DFT results

Crystal, Symmetry, Case, Theory, Remark, Calculated energy gap [eV], lab value
Sr2CoAuP, P4/mmm, -, PBEsol+DMFT, -, 0.00, -
Ga3B2As5, I-4m2, on the lattice of Al3B2As5, hybrid DFT (HSE06), -, 1.00, -
SiGeS3Se, P1, -, DSH, -, 3.91, -
Cd6TeS5, P1, -, hybrid DFT (HSE06), -, 1.03, -
FeSnF6, R-3, -, r2SCAN+rVV10, -, 0.00, -
Al2Ga3InSb6, P3m1, -, DFT (r2SCAN), -, 0.21, -
Al3Cu2PtRh2, Cmm2, -, DFT-PBEsol, -, 0.00, -
TiHf2S6, P-3m1, +2% biaxial (0001) strain at constant perpendicular cell length, DD-RSH-CAM, -, 1.68, -
WZnAl2, I-4m2, "+2% biaxial strain in the (001) plane, other dimensions held", WC+SOC, -, 0.00, -
CuBaAs, P-6m2, -, hybrid DFT (HSE06), -, 0.67, -
PtW, Pmma, at the lattice parameters of VPt, hybrid DFT (HSE06), -, 0.00, -
Al3Cu3NbMo, P4mm, -, DFT-PBEsol, -, 0.00, -
SnSrO3, R-3c, -, r2SCAN-L, -, 2.12, SnSrO3 (Pnma): band gap 4.0 eV (approximate value)
InV6Sb, Pm-3, -, hybrid DFT (HSE06), -, 0.00, -
Cd2KRbSb2, P-3m1, -, DFT-PBEsol, doubtful: the gap is so narrow that the bands may be crossed or inverted, 0.11, -
Cd3BaS4, P4/mmm, under 2 GPa pressure, hybrid DFT (HSE06), -, 0.87, -
MoRbSeO6, P312, +3% strain applied along the [11-20] axis, hybrid DFT (HSE06), -, 0.00, -
Ba2YO4, I4/mmm, -, hybrid DFT (HSE06), -, 0.00, -
VGaO4, C2/m, -, DFT-PBEsol, -, 2.25, -
Na2CsH3, Immm, -, DFT (r2SCAN), -, 3.42, -
InSc2YN4, P4/mmm, biaxially strained by +2% in the (001) plane, DFT (LDA), -, 0.20, -
K4Na2PBi, P-6m2, -, HISS, -, 0.68, -
AlZn3Ni4, I4/mmm, under 2.5 GPa pressure, r2SCAN+rVV10, -, 0.00, -
CdSbBr, P21/m, -, DFT-PBEsol, -, 0.72, -
Zn3AuPd2, P4/mmm, -, HISS, -, 0.00, -
Al3NPAs, Imm2, "+1% uniaxial strain along [010], other dimensions held", r2SCAN0, -, 2.12, -
SnPb2S2Te, P-3m1, -, hybrid DFT (HSE06), -, 0.60, -
Ta2RhAu, P4/mmm, -, PBEsol+DMFT, -, 0.00, -
C15 Co2Nb, -, +1% strain applied along the [111] axis, DFT-PBEsol, -, 0.00, "unstrained Co2Nb (MgCu2 type, Fd-3m): band gap 0 eV (a metal, no gap)"
Nb2Ti2SeS, Imma, -, r2SCAN+SOC, -, 0.00, -
NaCl-type BaO, -, +2.4% strain applied along the [001] axis, hybrid DFT (HSE06), -, 3.25, "unstrained BaO (rocksalt, Fm-3m): band gap 4.0 eV"
BiPtLaO6, P312, -, hybrid DFT (HSE06), -, 2.93, -